Crystal, System, Method, Remark, Shortest distance between Ti atoms across the vacancy [angstrom]
an N vacancy in a stack of monoclinic HfO2(001) between TiN(111) electrodes, "1.1 Å inside the electrode from interface 1, at a site bonded to 6 Ti, 6.3×10¹³ per cm²", r²SCAN, one site in one model, 2.93